Simulation summary

Q: What does DFT (r2SCAN) give for Ca2Ir3AgSn4 (P-4m2)?
A: The worst-axis ρ0λ is 29.1 ×10⁻¹⁶ Ω m².